First-principles data

Ca2Co2AlC [Immm] by r2SCAN meta-GGA -> mean atoms-in-molecules (AIM) charge on Ca 1.39 e, mean atoms-in-molecules (AIM) charge on Co -1.23 e, mean atoms-in-molecules (AIM) charge on Al 1.12 e, mean atoms-in-molecules (AIM) charge on C -1.44 e
C14H18O4 [P2_1] by r2SCAN+rVV10 -> mean atoms-in-molecules (AIM) charge on C 0.28 e, mean atoms-in-molecules (AIM) charge on H 0.05 e, mean atoms-in-molecules (AIM) charge on O -1.18 e
Ba2Au6GeSb [C2/m] by r2SCAN meta-GGA -> mean atoms-in-molecules (AIM) charge on Ba 1.41 e, mean atoms-in-molecules (AIM) charge on Au -0.54 e, mean atoms-in-molecules (AIM) charge on Ge 0.31 e, mean atoms-in-molecules (AIM) charge on Sb 0.11 e
NdMoO4Br [P-1] by r2SCAN meta-GGA -> mean atoms-in-molecules (AIM) charge on Nd 2.28 e, mean atoms-in-molecules (AIM) charge on Mo 2.76 e, mean atoms-in-molecules (AIM) charge on O -1.08 e, mean atoms-in-molecules (AIM) charge on Br -0.71 e
Hf3Pt3Zn2 [P6_3/mcm] by r2SCAN meta-GGA -> mean atoms-in-molecules (AIM) charge on Hf 1.63 e, mean atoms-in-molecules (AIM) charge on Pt -1.87 e, mean atoms-in-molecules (AIM) charge on Zn 0.36 e
MgPd6Ga5 [Cmmm] by r2SCAN meta-GGA -> mean atoms-in-molecules (AIM) charge on Mg 1.62 e, mean atoms-in-molecules (AIM) charge on Pd -0.70 e, mean atoms-in-molecules (AIM) charge on Ga 0.52 e
VFe2Ru [F-43m] by r2SCAN meta-GGA -> mean atoms-in-molecules (AIM) charge on V 1.04 e, mean atoms-in-molecules (AIM) charge on Fe 0.01 e, mean atoms-in-molecules (AIM) charge on Ru -1.06 e
Rb2U2PuTe6 [C2/m] by r2SCAN+rVV10 -> mean atoms-in-molecules (AIM) charge on Rb 0.80 e, mean atoms-in-molecules (AIM) charge on U 1.77 e, mean atoms-in-molecules (AIM) charge on Pu 1.61 e, mean atoms-in-molecules (AIM) charge on Te -1.12 e
Na2PaMoO6 [C2/m] by r2SCAN meta-GGA -> mean atoms-in-molecules (AIM) charge on Na 0.89 e, mean atoms-in-molecules (AIM) charge on Pa 2.94 e, mean atoms-in-molecules (AIM) charge on Mo 2.66 e, mean atoms-in-molecules (AIM) charge on O -1.23 e
Mg2Ag2Al [C2/c] by r2SCAN meta-GGA -> mean atoms-in-molecules (AIM) charge on Mg 1.54 e, mean atoms-in-molecules (AIM) charge on Ag -1.40 e, mean atoms-in-molecules (AIM) charge on Al -0.28 e
Ca5Sb3O [I4/mcm] by r2SCAN+rVV10 -> mean atoms-in-molecules (AIM) charge on Ca 1.41 e, mean atoms-in-molecules (AIM) charge on Sb -1.86 e, mean atoms-in-molecules (AIM) charge on O -1.51 e
Zr3Zn4Al2 [C2/m] by r2SCAN meta-GGA -> mean atoms-in-molecules (AIM) charge on Zr 1.28 e, mean atoms-in-molecules (AIM) charge on Zn -1.10 e, mean atoms-in-molecules (AIM) charge on Al 0.28 e
W2CoIr5 [Amm2] by r2SCAN meta-GGA -> mean atoms-in-molecules (AIM) charge on W 1.27 e, mean atoms-in-molecules (AIM) charge on Co 0.28 e, mean atoms-in-molecules (AIM) charge on Ir -0.56 e
Sr2MgPt4As3 [P-4m2] by r2SCAN meta-GGA -> mean atoms-in-molecules (AIM) charge on Sr 1.43 e, mean atoms-in-molecules (AIM) charge on Mg 1.56 e, mean atoms-in-molecules (AIM) charge on Pt -0.99 e, mean atoms-in-molecules (AIM) charge on As -0.15 e
CaCuVTe3 [P2_1/m] by r2SCAN+rVV10 -> mean atoms-in-molecules (AIM) charge on Ca 1.46 e, mean atoms-in-molecules (AIM) charge on Cu 0.15 e, mean atoms-in-molecules (AIM) charge on V 1.17 e, mean atoms-in-molecules (AIM) charge on Te -0.92 e
Cs2PtPo2 [Immm] by r2SCAN+rVV10 -> mean atoms-in-molecules (AIM) charge on Cs 0.73 e, mean atoms-in-molecules (AIM) charge on Pt -0.61 e, mean atoms-in-molecules (AIM) charge on Po -0.42 e
Y4Pt2O [P2_1/m] by r2SCAN meta-GGA -> mean atoms-in-molecules (AIM) charge on Y 1.64 e, mean atoms-in-molecules (AIM) charge on Pt -2.55 e, mean atoms-in-molecules (AIM) charge on O -1.48 e
Pb2VCl6 [R-3] by r2SCAN+U+rVV10 -> mean atoms-in-molecules (AIM) charge on Pb 1.35 e, mean atoms-in-molecules (AIM) charge on V 1.43 e, mean atoms-in-molecules (AIM) charge on Cl -0.69 e
NbVPt4 [Pmmm] by r2SCAN meta-GGA -> mean atoms-in-molecules (AIM) charge on Nb 1.45 e, mean atoms-in-molecules (AIM) charge on V 1.30 e, mean atoms-in-molecules (AIM) charge on Pt -0.69 e
InBO2 [P4_1] by r2SCAN meta-GGA -> mean atoms-in-molecules (AIM) charge on In 0.78 e, mean atoms-in-molecules (AIM) charge on B 2.42 e, mean atoms-in-molecules (AIM) charge on O -1.60 e
CaIn4Sn [Cmcm] by r2SCAN meta-GGA -> mean atoms-in-molecules (AIM) charge on Ca 1.33 e, mean atoms-in-molecules (AIM) charge on In -0.23 e, mean atoms-in-molecules (AIM) charge on Sn -0.40 e
BaRu(AsO4)2 [P-3] by r2SCAN meta-GGA -> mean atoms-in-molecules (AIM) charge on Ba 1.70 e, mean atoms-in-molecules (AIM) charge on Ru 2.01 e, mean atoms-in-molecules (AIM) charge on As 2.79 e, mean atoms-in-molecules (AIM) charge on O -1.16 e
Sr2Pb2SmCu3O8 [P4/mmm] by r2SCAN+U -> mean atoms-in-molecules (AIM) charge on Sr 1.62 e, mean atoms-in-molecules (AIM) charge on Pb 1.17 e, mean atoms-in-molecules (AIM) charge on Sm 2.18 e, mean atoms-in-molecules (AIM) charge on Cu 0.90 e, mean atoms-in-molecules (AIM) charge on O -1.31 e
La6MgSi2 [Immm] by r2SCAN meta-GGA -> mean atoms-in-molecules (AIM) charge on La 0.74 e, mean atoms-in-molecules (AIM) charge on Mg -0.92 e, mean atoms-in-molecules (AIM) charge on Si -1.76 e
Mg3Ni3PtO8 [R-3m] by r2SCAN+U -> mean atoms-in-molecules (AIM) charge on Mg 1.75 e, mean atoms-in-molecules (AIM) charge on Ni 1.30 e, mean atoms-in-molecules (AIM) charge on Pt 1.44 e, mean atoms-in-molecules (AIM) charge on O -1.33 e
Fe6CoGe [P4/mmm] by r2SCAN meta-GGA -> mean atoms-in-molecules (AIM) charge on Fe 0.11 e, mean atoms-in-molecules (AIM) charge on Co -0.19 e, mean atoms-in-molecules (AIM) charge on Ge -0.45 e
K2SrCr2O8 [R-3m] by r2SCAN meta-GGA -> mean atoms-in-molecules (AIM) charge on K 0.88 e, mean atoms-in-molecules (AIM) charge on Sr 1.71 e, mean atoms-in-molecules (AIM) charge on Cr 2.18 e, mean atoms-in-molecules (AIM) charge on O -0.98 e
SrRh2Si2 [Fddd] by r2SCAN meta-GGA -> mean atoms-in-molecules (AIM) charge on Sr 1.44 e, mean atoms-in-molecules (AIM) charge on Rh -1.28 e, mean atoms-in-molecules (AIM) charge on Si 0.55 e
Nb5O9 [P-1] by r2SCAN meta-GGA -> mean atoms-in-molecules (AIM) charge on Nb 2.26 e, mean atoms-in-molecules (AIM) charge on O -1.25 e
CrFeRh14 [P4/mmm] by r2SCAN meta-GGA -> mean atoms-in-molecules (AIM) charge on Cr 1.02 e, mean atoms-in-molecules (AIM) charge on Fe 0.77 e, mean atoms-in-molecules (AIM) charge on Rh -0.13 e
Cs3RbCd2Pb2 [Pm] by r2SCAN meta-GGA -> mean atoms-in-molecules (AIM) charge on Cs 0.66 e, mean atoms-in-molecules (AIM) charge on Rb 0.70 e, mean atoms-in-molecules (AIM) charge on Cd -0.27 e, mean atoms-in-molecules (AIM) charge on Pb -1.07 e
Ni15Zn4Al [P4/mmm] by r2SCAN meta-GGA -> mean atoms-in-molecules (AIM) charge on Ni -0.22 e, mean atoms-in-molecules (AIM) charge on Zn 0.32 e, mean atoms-in-molecules (AIM) charge on Al 2.06 e